HCOOH* → CHOH* + O* on Cp-precovered Ru(10-15) (1.8 Cp/nm²) (simulation cell of 1.69 nm² in the surface plane) was studied in rev-vdW-DF2 (remark: this method missed its lab check on clean surfaces' barriers), where its activation energy from the adsorbed reactant equals 0.75 eV and its activation barrier for the back reaction starting from separately adsorbed products equals 1.65 eV.
the reaction MoI4* → MoI3* + I* on Mo(110) precovered with 10.7 H per nm² (1.12 nm² cell) was studied in optB88-vdW//rev-vdW-DF2 (remark: the same calculation in rev-vdW-DF2 missed its lab check on clean surfaces' barriers; it may split as it lands; the barrier may be too high, as the path starts above the reactants' lowest state), where its activation energy from the adsorbed reactant equals 0.80 eV.
the reaction Ir(CH3C(O)CHC(CH2)O)(C2H4)2* → Ir(C2H4)2* + CH3C(O)CHC(CH2)O* on Ir(100) was studied in rev-vdW-DF2 (remark: this method missed its lab check; a bond is so stretched that an adsorbate may be little more than its pieces; the barrier may be too low, as DFT didn't follow the whole path), where its activation energy from the adsorbed reactant equals 0.21 eV.
Within rev-vdW-DF2, the reaction Rh(CH2CHCHCH)(Cp)* → Rh(Cp)* + CH2CHCHCH* on Rh(100) (remark: this method missed its lab check; an adsorbate's ring lies on the surface, and has nearly left its metal; the barrier may be too low, as DFT didn't follow the whole path) is found to have an activation energy from the adsorbed reactant of 0.93 eV.